We ran MPB, on r2SCAN with the gap of HSE06 on Ca3Al2TiSn2O12 [I4_1/acd] and found that its shortest wavelength with anomalous dispersion in a waveguide is 612 nm.
When CaLu2Mg2Ti3O12 [I41/acd] is calculated with MPB, on r2SCAN with the gap of HSE06, the shortest wavelength with anomalous dispersion in a waveguide is 591 nm.